HfTi2N2 (Immm), (011) surface, ending in Ti over N; DFT-r2SCAN; vacuum work function 3.67 eV
half-Heusler YbPdBi(110) slab, top layer YbPdBi, then YbPdBi; r2SCAN+rVV10; outward shift δz of outer Yb atoms with respect to mid-slab -0.03 Å; outward shift δz of outer Pd atoms with respect to mid-slab -0.16 Å; outward shift δz of outer Bi atoms with respect to mid-slab 0.09 Å